Crystal, Case, Functional, Remark, Result
"model SiOCH: methylated a-SiO2, 2.8 Si-CH3 nm⁻², 1.4 OH nm⁻²", "reaction [C2H3O2]* + Ru(chd)(CO)3 → [C2H3O2]Ru(chd)(CO)2* + CO (Ru(chd)(CO)3 = tricarbonyl(1,3-cyclohexadiene)ruthenium) at a full inhibitor layer of acetic acid (bound by AcOH + OH* → C2H3O2* + H2O; 0.7 per nm²), 1.45 nm² supercell", r²SCAN+rVV10, an unconfirmed saddle; one patch of a glass that a learned potential made; the slab may have a lower form, partial charge of the reacting O atom at the transition state from Bader analysis -1.23 e; partial charge of the reacting Ru atom at the transition state from Bader analysis 0.82 e; partial charge of the reacting C atom at the transition state from Bader analysis 1.15 e
amorphous Al2O3 with 7.2 OH/nm², "reaction O-[C4H12NSi]* + WF6 → O-WF5* + [C4H12NSi]F at a full inhibitor layer of bis(dimethylamino)dimethylsilane (bound by SiMe2(NMe2)2 + H* → SiC4H12N* + C2H7N; 1.8 per nm²), 1.11 nm² supercell", r²SCAN+rVV10, an unconfirmed saddle; one patch of a glass that a learned potential made; the slab has a lower form, partial charge of the reacting O atom at the transition state from Bader analysis -1.26 e; partial charge of the reacting Si atom at the transition state from Bader analysis 3.09 e; partial charge of the reacting W atom at the transition state from Bader analysis 3.38 e; partial charge of the reacting F atom at the transition state from Bader analysis -0.77 e
amorphous HfO2 with 6.7 OH/nm², "reaction O-H* + HfCl4 → O-HfCl3* + HCl at a full inhibitor layer of 2,2,6,6-tetramethyl-3,5-heptanedione (enol) (bound by Hthd + OH* → C11H19O2* + H2O; 1.7 per nm²), 1.19 nm² supercell", r²SCAN+rVV10, "a surface atom is drawn up, over an unknown barrier; an unconfirmed saddle; one patch of a glass that a learned potential made", partial charge of the reacting O atom at the transition state from Bader analysis -1.26 e; partial charge of the reacting H atom at the transition state from Bader analysis 0.35 e; partial charge of the reacting Hf atom at the transition state from Bader analysis 2.45 e; partial charge of the reacting Cl atom at the transition state from Bader analysis -0.37 e